DFT results

Zr2N (I41/amd)
functional: SevenNet-0 (machine-learned potential)
remark: without LO-TO splitting
highest phonon wavenumber at q = 0 (without LO–TO splitting): 421 1/cm

AgCuMg4 (#123)
functional: r2SCAN
phonon resistivity ρph perpendicular to c at T = 300 K: 4.385 μΩ cm
c-axis resistivity due to electron-phonon scattering at 300 K: 4.891 μΩ cm
electron-phonon interaction constant lambda: 0.217
electronic mean free path at T = 300 K: 25.81 nm

RuCr3 (#71)
functional: PBEsol
vt (polycrystal): 3.765 km s⁻¹
θD from the mean sound velocity: 550.4 K

CsGeO6I (P312)
functional: PBEsol
single-crystal elastic constant C33: 62.19 GPa
single-crystal elastic constant C44: 12.96 GPa
Hill-averaged Poisson ratio: 0.297
polycrystalline longitudinal elastic wave velocity vl: 4.443 km s⁻¹
vt (polycrystal): 2.385 km s⁻¹
θD from the mean sound velocity: 309.8 K